compound  system  functional  remark  result
TiI adsorbed on Si-terminated C54-TiSi2(111)  -  rev-vdW-DF2  -  shortest bond from adsorbate Ti to surface Si 2.57 Å; shortest bond from adsorbate Ti to surface Ti 2.69 Å; Ti-I bond length within the adsorbate 2.58 Å
TiBr4 adsorbed on a bare NiSi(010) slab, Pnma convention with the shortest lattice constant along b  intact molecule, surface coverage 0.89 nm^-2  rev-vdW-DF2  may include a relaxation of the slab itself; the thin slab distorts; the surface is metastable, as it has a lower form; at best metastable, as a reacted form is lower in r2SCAN+rVV10  shortest bond from adsorbate Ti to surface Si 2.58 Å
TiBr4 adsorbed on the Si-terminated TiSi(210) surface (b < c < a)  -  rev-vdW-DF2  -  shortest bond from adsorbate Ti to surface Si 2.47 Å; shortest bond from adsorbate Ti to surface Ti 3.09 Å; shortest bond from adsorbate Br to surface Ti 2.57 Å; longest Ti-Br bond length within the adsorbate 2.61 Å
Ti(CH3CH(CH3)O)2 adsorbed on Si/Ti-terminated Ti5Si3(0001)  -  rev-vdW-DF2  the program warned about an electronic state  shortest bond from adsorbate Ti to surface Si 2.57 Å; shortest bond from adsorbate Ti to surface Ti 2.61 Å; shortest bond from adsorbate O to surface Ti 2.03 Å; C-C bond length within the adsorbate 1.52 Å; Ti-O bond length within the adsorbate 2.00 Å; C-O bond length within the adsorbate 1.45 Å
TiBr4 adsorbed on clean Si(100)-(2×2), primitive cell, buckled dimers  intact molecule, surface coverage 0.85 nm^-2  r²SCAN+rVV10  partly dissociated, with a bond stretched by over 18%; the gap nearly closes, so it's sensitive to the cell and method; at best metastable, as a reacted form is lower in r2SCAN+rVV10  shortest bond from adsorbate Ti to surface Si 2.59 Å; shortest bond from adsorbate Br to surface Si 2.34 Å; largest change in Br-Ti bond length on adsorption 0.474 Å